Simulation summary

reaction Ir(acac)* → Ir(CH3C(O)CHC(CH2)O)* + H* on Al/Ir-terminated IrAl(110), acac: acetylacetonate by r2SCAN+rVV10//rev-vdW-DF2 (remark: this method puts whole depositions too far uphill) → reaction energy with each species adsorbed separately -0.35 eV